Calculated properties

Calculations on a shorted metal-ferroelectric-metal structure of Pca2_1 ZrO2(001) with Pt(110) as top and bottom electrodes (8 cation planes thick, fcc Pt strained to fit the film, abrupt single-domain model, polarization counted from cubic fluorite, polarized from bottom to top, with one O moved from the film's outermost layer into the electrode at the bottom interface, one per 80 Å², neutral cell, planes counted from the interface that the polarization points away from) with r2SCAN+rVV10 (remark: not checked against measurements; the electrode is strained by up to 5.3%; an electrode reconstructed; the defect may be spread over several sites) yield a layer-projected DOS at the Fermi energy, cation layer 7 of 0.0028 per eV per cation and a layer-projected DOS at the Fermi energy, cation layer 8 of 0.033 per eV per cation.
With r2SCAN molecular dynamics, we obtain for the recoil ejection of GeH from the surface of OH/H-terminated Si0.5Ge0.5(100), OH on dimer Si and H on dimer Ge, on alternate sides of the row (kick along the outward normal to the group GeH as a whole, which has 2 Ge-Ge and 1 Ge-Si bonds to the surface and whose Ge lies 2.09 Å below the highest atom, 1.22 nm² cell at 0 K, one trajectory after a recoil of 8.068 eV, the departing fragment being the kicked atoms with any ligands that hung on them, less any that have broken away) a Δz_frag at t = 138.87 fs of 3.50 Å and a Δz_frag at t = 173.37 fs of 4.02 Å.
Calculations on the reaction HCOOH* → HCO* + OH* on Ru(0001) precovered with 1.3 cod per nm² (1.59 nm² cell, cod: 1,5-cyclooctadiene) with r2SCAN+rVV10//rev-vdW-DF2 (remark: the same calculation in rev-vdW-DF2 missed its lab check on clean surfaces' barriers) yield an intrinsic activation energy of the surface step, from the adsorbed reactant of 0.14 eV and a reverse activation energy relative to the separately adsorbed products of 0.72 eV.
Calculations on a C atom (in a molecule with no bond to the surface; bonded to 3 H and N; one of 10 alike) of intact adsorbed Ta(NMe2)5 on α-Al2O3 (0001) (hydroxylated, bridging OH: 15.3 nm⁻²) (surface coverage 0.73 nm⁻²) with PBEsol ΔSCF on r2SCAN+rVV10 geometries (remark: its lab check passed, but had no case like this) yield an E_B(C 1s) (adsorbate-free surface E_vac = 0, calibrated to one experimental line) of 289.81 eV.
With DFT (r2SCAN), we obtain for Si3Ge (P-4m2) with a substitutional C concentration of 1.9×10²⁰/cm³ (0.521% of Si lattice sites) (ordered alloy, periodic array of neutral dopants, site beside 4 Si, at the undoped r2SCAN lattice, site symmetry -42m) (remark: not checked against measurements; another form is close in energy, and other methods may prefer it) a linear lattice dilation per unit dopant density of -8.46 Å3 and a calculated energy gap change attributable purely to doping-induced lattice strain of -0.011 eV.
Calculations on the reaction TiCl4 → TiCl3* + Cl* (dissociative adsorption) on bare TiO2 anatase (101) (periodic cell with a 1.16 nm² cross section) with r2SCAN+rVV10 (remark: charges from the smooth valence density) yield a Bader partial charge q of the O reaction center in the transition state of -1.16 e and a Bader partial charge q of the Cl reaction center in the transition state of -0.59 e.
With DFT (r2SCAN), we obtain for an O atom (bonded to 1 Ga and 2 Zn; 3.33 Å from the defect) at an O vacancy (charge 0; the missing O was bonded to 3 Ga; nearest metals Ga at 1.5 Å, Ga at 1.9 Å, Ga at 2.1 Å, Zn at 3.2 Å and Zn at 3.6 Å) in amorphous Ga-Zn-O with Ga:Zn = 1:1 (remark: such values missed their lab check; a learned potential made the glass; includes a lasting rearrangement of the glass) a NQCC C_Q for ¹⁷O of 4.36 MHz and a quadrupolar asymmetry parameter η_Q of 0.36.
With harmonic transition-state theory on rev-vdW-DF2, we obtain for HCOOH* → HCOO* + H* on EtCp-precovered Ir(111) (1.2 EtCp/nm²) (simulation cell of 1.61 nm² in the surface plane) (remark: this method missed its lab check on clean surfaces' barriers) a log10 k_f(200 °C) in s⁻¹ of 12.4, a log10 k_f(300 °C) in s⁻¹ of 12.4, a log10 k_f(400 °C) in s⁻¹ of 12.5 and a log10 k_b (s⁻¹ per site, unit coverages) at 300 °C of 7.0.